DFT results

PBEsol on HSE06 geometries gives a vacancy–titanium defect pair (Va(In)–Ti(In)) in bixbyite In2O3 (charge -1, spin 1/2, on the In site with 6 O at a mean 2.18 Å and the In site with 6 O at a mean 2.19 Å, about C1 symmetry, nucleus: Ti with 6 O at 1.82 to 2.22 Å, part of the defect, 5.28 Å from the atom with the most spin) (remark: transition-metal guests' couplings missed their lab check; this charge is never the stable one) an A_iso(⁴⁷Ti) of 0.09 MHz and an A_dip(⁴⁷Ti) (A∥ = A_iso + 2A_dip) of -0.03 MHz.

HSE06 on r2SCAN geometries gives a metal with a share of the trapped electrons at an O vacancy (charge 0) in amorphous indium gallium zinc oxide with an atomic ratio of In:Ga:Zn = 3:1:2 (remark: such values missed their lab check; a learned potential made the glass; some sites include a lasting rearrangement of the glass) a ⁷¹Ga nuclear quadrupole coupling constant C_Q (mean absolute value, 5 sites with Ga in that position) of 14.0 MHz, a magnitude of the weakest ⁷¹Ga NMR quadrupolar coupling C_Q among 5 such Ga sites of 9.9 MHz, a largest magnitude of the ⁷¹Ga quadrupole coupling constant C_Q over 5 sites where the metal is Ga of 21.2 MHz and a 1σ scatter in the magnitude of C_Q(⁷¹Ga) over 5 sites occupied by Ga of 4.6 MHz.

ωB97M-V//ωB97X-D3(BJ) gives the gas-phase dissociation InMe(SiMe3)⁺ → In(SiMe3) + CH3⁺ (remark: not checked against measurements) a reaction energy for dissociation at 0 K of 5.86 eV.

HSE06 gives nitrogen substituting for oxygen in amorphous gallium zinc oxide with Ga:Zn = 1:2 (O site whose first shell was Zn at 1.96, 1.97, 1.99 and 2.00 Å, electron chemical potential at the CBM, atomic chemical potentials set by ½N2 and ½O2) (remark: a learned potential made the glass; not checked against measurements, and a related check on crystals missed; a single hole may be bound too weakly; one site in one model) a ΔEf (charge 0) of 4.77 eV.

harmonic transition-state theory on optB88-vdW//rev-vdW-DF2 gives the surface reaction Mo(NH2)Cl5(ads) → Mo(NH)Cl5(ads) + H(ads) on the Mo/N-terminated (001) plane of β-Mo2N (remark: the same calculation in rev-vdW-DF2 missed its lab check on barriers) a log10(kf/s⁻¹) at 200 °C of 1.6, a log10(kf/s⁻¹) at 300 °C of 3.8, a log10(kf/s⁻¹) at 400 °C of 5.3 and a log10 of the site-normalized backward rate constant in s⁻¹ at unit coverages, 300 °C of 3.5.

transition-state theory on optB88-vdW//r2SCAN+rVV10 gives the reaction Hf(NEtMe)4 → C12H31HfN4* + H* (by C-H scission, with further changes of bonds; Hf(NEtMe)4 = tetrakis(ethylmethylamido)hafnium) on bare C54-TiSi2(001) slab (supercell area 1.57 nm², p_gas = 10 Pa) (remark: r2SCAN+rVV10 missed its lab check on sticking probabilities; includes a rearrangement of the surface; other bonds change too; the slab has a lower form) an activation energy of the reaction from the adsorbed state, from the local Arrhenius slope at 250 °C of 1.01 eV and a common logarithm of the forward reaction rate coefficient (per second, from the adsorbed state) at 250 °C of 1.9.

transition-state theory on HSE06-D3(BJ)//r2SCAN+rVV10 gives the ligand transfer F* + SOCl2 → Cl* + SOFCl, which hands Cl to a top Hf atom (originally bonded to 5 F and 1 O) on amorphous HfO2 with 6.7 F/nm² (periodic surface cell, 1.19 nm² in area) (remark: r2SCAN+rVV10 missed its lab check on barriers; a higher saddle may lie on the way; a lower path may exist; one patch of a glass that a learned potential made; the barrier may be largely the molecule's release from another site; the surface is metastable, as it has a lower form) a common logarithm of the reaction frequency per free site in s⁻¹ at 150 °C, gas supplied at 1 Torr of -6.2, a common logarithm of the reaction frequency per free site in s⁻¹ at 250 °C, gas supplied at 1 Torr of -4.9, a common logarithm of the reaction frequency per free site in s⁻¹ at 350 °C, gas supplied at 1 Torr of -3.9, a log10 of the unimolecular rate constant in s⁻¹ at 150 °C, adsorbed state to transition state of -6.1, a log10 of the unimolecular rate constant in s⁻¹ at 250 °C, adsorbed state to transition state of -2.5 and a log10 of the unimolecular rate constant in s⁻¹ at 350 °C, adsorbed state to transition state of 0.0.

ωB97M-V//ωB97X-D3(BJ) predicts that the gas-phase dissociative ionization e⁻ + GeCl3(OPh) → GeCl2(OPh)⁺ + Cl + 2 e⁻ (remark: not checked against measurements) has a thermochemical threshold Eth(0 K) of 11.84 eV.

r2SCAN gives an O atom (bonded to 2 In and 2 Zn; 3.40 Å from the defect) at interstitial H (charge +1; as a hydroxyl; nearest metals Zn at 2.4 Å, Ga at 2.5 Å, Ga at 2.5 Å, In at 2.6 Å and In at 3.0 Å) in a-InGaZnO4 (low density, 5.53 g/cc) (remark: not checked against measurements; a learned potential made the glass; without the cell's charged background, about 0.2 eV higher per unit of positive charge; with the core hole its sign may differ) an O 1s binding energy shift in the initial-state approximation, relative to the O mean in the pristine film of 0.15 eV and a ΔEB(O 1s, initial state) with respect to the same site in the defect-free cell of 0.14 eV.

transition-state theory on ωB97M-V//r2SCAN+rVV10 gives the reaction N-H* + Hf(MeCp)2Me(OMe) → N-Hf(MeCp)2Me* + MeOH (Hf(MeCp)2Me(OMe) = methoxo(methyl)bis(methylcyclopentadienyl)hafnium) at a full inhibitor layer of acetic acid (bound by AcOH + NH2* → C2H3O2* + NH3; 4.3 per nm²), less one molecule per cell, on amorphous Si3N4 with 4.3 NH2 and 4.3 NH per nm² (1.16 nm² cell, gas at 10 Pa) (remark: not checked against measurements; a spectator ligand has slipped on or left its metal; its edge-sharing tetrahedra may be unusually reactive; one patch of a glass that a learned potential made; the slab has a lower form; with estimated vibrations) a common logarithm of the forward reaction rate coefficient (per second, from the adsorbed state) at 250 °C of -13.7.

r2SCAN predicts that Er-substituted wurtzite GaN (4.17% cation-site substitution) (zero pressure, single Ga46Er2N48 SQS realization, uniform (no nucleation or domain walls) switching through the layered hexagonal structure) (remark: not checked against measurements) has a ferroelectric switching energy barrier of 461.3 meV per formula unit, a relative energy of the reversed state (initial state = 0, dopants not redistributed) of 0.0 meV per formula unit and a spontaneous polarisation along c, taken as half the switched charge of 130.8 μC/cm².

PBEsol + Landauer transport predicts that the (30-32)[1-210] symmetric tilt grain boundary in AlB2-type TiB2 (remark: the same calculation in r2SCAN missed its lab check on pure metals' clean boundaries) has a RA product of 3.00 fΩ m², a mean probability of electron backscattering at the interface of 50.2 % and a G/A (Landauer) of 0.1670 ×10¹⁵ S/m².

r2SCAN+rVV10 gives bare NiSi(010), in the setting Pnma, whose b is the shortest axis (remark: the thin slab distorts; the surface is metastable, as it has a lower form) an εd (surface-layer Ni, EF = 0) of -1.93 eV.

HSE06 (relaxed in HSE06) predicts that N on O's site in amorphous In-Zn oxide (In:Zn = 1:3) (at an O site originally bonded to In at 2.08 Å, In at 2.11 Å, Zn at 2.15 Å, In at 2.35 Å) (remark: a learned potential made the glass; not checked against measurements, and a related check on crystals missed; one site in one model) has a correlation energy U of -0.77 eV.

rev-vdW-DF2 predicts that the reaction Cu(P(CH3)3)(Cp)* → Cu(Cp)* + P(CH3)3* on Al-terminated θ-CuAl2(001) has a Cu-P separation at the saddle point for the dissociating bond of 2.76 Å, an imaginary frequency of the transition state (magnitude, rigid slab) of 71 1/cm, a Bader charge on the adsorbate in the transition state (net) of -1.34 e and a zero-point energy contribution to the forward activation barrier of -0.01 eV.

harmonic transition-state theory on r2SCAN+rVV10//rev-vdW-DF2 predicts that the reaction AlH3F* → AlH2F* + H* on Al-terminated Al3Ti(110) (remark: the same calculation in rev-vdW-DF2 missed its lab check on barriers) has a log10(kf/s⁻¹) at 200 °C of 12.9, a log10(kf/s⁻¹) at 300 °C of 12.9, a log10(kf/s⁻¹) at 400 °C of 12.9 and a log10 of the site-normalized backward rate constant in s⁻¹ at unit coverages, 300 °C of 12.0.